First-principles data

## NaBa2AcSe4 (space group No. 10)
r2SCAN+rVV10 results
NN Ac–Se separation: 3.09 angstrom
NN Na–Se separation: 3.12 angstrom
NN Ba–Se separation: 3.25 angstrom

## Ta3Fe (space group P21/m)
r²SCAN results
NN Ta–Fe separation: 2.44 angstrom

## Cs2KAlCl6 (space group No. 225)
r2SCAN+rVV10 results
NN Al–Cl separation: 2.33 angstrom
NN K–Cl separation: 2.94 angstrom
NN Cs–Cl separation: 3.74 angstrom

## LaPdCu4 (space group No. 216)
r²SCAN results
nearest-neighbour spacing d(Cu–Cu): 2.50 angstrom
NN Pd–Cu separation: 2.97 angstrom
NN La–Cu separation: 2.98 angstrom

## Mg2Ni2H5 (space group No. 123)
r²SCAN results
NN Ni–H separation: 1.64 angstrom
NN Mg–H separation: 2.18 angstrom

## Ru4CuGa5 (space group No. 123)
r²SCAN results
NN Ru–Ga separation: 2.53 angstrom
NN Cu–Ga separation: 2.60 angstrom

## Cs2Pa2S5 (space group Cmce)
r2SCAN+rVV10 results
NN Pa–S separation: 2.72 angstrom
NN Cs–S separation: 3.44 angstrom

## Tl2ZrI2Br4 (space group No. 12)
r2SCAN+rVV10 results
NN Zr–Br separation: 2.62 angstrom
NN Zr–I separation: 2.88 angstrom
NN Tl–Br separation: 3.41 angstrom